Calculated properties

formula  symmetry  case  method  surface formation energy [J m⁻²]
Ba$_2$TmNbO$_6$  Fm$\bar{3}$m, #225  (110) face, terminated by 2 O, with Ba$_2$TmNbO$_2$ beneath  DFT (r2SCAN)  1.48
FeSbTe  P21/c  (100) surface, ending in Te over Fe  DFT (r2SCAN)  0.46